HSE06 hybrid DFT predicts that the (110) K3BAs2 surface [C2/c] (thickness t = 12.6 Å) has an electron affinity of 1.45 eV. PBEsol+DMFT gives a neutral vacancy on the fluorine sublattice (V_F) in PdSrF6 [R-3] (32-atom host supercell) a largest local d moment surviving at long times in the paramagnet of 0.924 Bohr magnetons and a largest instantaneous d-electron local moment of 1.184 Bohr magnetons. r2SCAN+rVV10 gives the (101) Co3TaTi2 surface [P4/mmm] (thickness t = 5.5 Å) a density of states within about 0.2 eV of the Fermi energy of 0.955 states/eV per atom. r2SCAN meta-GGA predicts that the (100) surface of FrLiPo [P4/nmm] (15.4 Å film) has an E_vac − E_VBM of 3.78 eV. DFT-LDA gives GaVHf [P4/nmm] (remark: doubtful: it includes the strain energy of another functional's geometry) an E_f of -0.37 eV/atom. rev-vdW-DF2 predicts that Al substituting for Sn in SnGeSe3 [P-31m] (1 in 6) has a substitution energy of -1.05 eV. rVV10 predicts that a neutral Se-on-S antisite (next to 3 Ta) in Hf2TaS2Se4 [P3m1] (36-atom cell) has a density of states within about 0.4 eV of the Fermi energy of 0.303 states/eV per atom. r2SCAN+rVV10 predicts that cesium substituting for rubidium (Cs_Rb) in RbPO3 (rubidium metaphosphate) [P2_1/c] (1/8 substitution) (remark: doubtful: the cell isn't fully relaxed) has a calculated largest gap near EF of 6.096 eV and a calculated highest occupied to lowest unoccupied eigenvalue gap of 6.096 eV.